Simulation summary

Task: estimate the HSE result for a (0 1 0)-oriented surface of beryllium zinc telluride BeZnTe₂ (space group No. 26) (slab thickness = 7.1 Å).
Answer: avg. NN distance rNN 2.492 angstrom, separation of the film's two opposite outermost atomic planes 5.047 angstrom and closest atom–atom distance 2.474 angstrom

Q: What does GGA-PBEsol give for the (10-11) surface of HgAs2 (space group P-3m1) (8.4 Å film)?
A: The avg. NN distance rNN is 2.624 angstrom, the separation of the film's two opposite outermost atomic planes is 7.731 angstrom and the closest atom–atom distance is 2.476 angstrom.

Task: estimate the r²SCAN result for the (10-10) surface of Ti5In (space group P-62m) (8.7 Å film).
Answer: avg. NN distance rNN 2.769 angstrom, separation of the film's two opposite outermost atomic planes 7.034 angstrom and closest atom–atom distance 2.726 angstrom

Task: estimate the r²SCAN result for a (0 1 0)-oriented surface of calcium yttrium selenide CaY₅Se₆ (space group No. 12) (slab thickness = 18.1 Å).
Answer: avg. NN distance rNN 2.846 angstrom, separation of the film's two opposite outermost atomic planes 16.61 angstrom and closest atom–atom distance 2.765 angstrom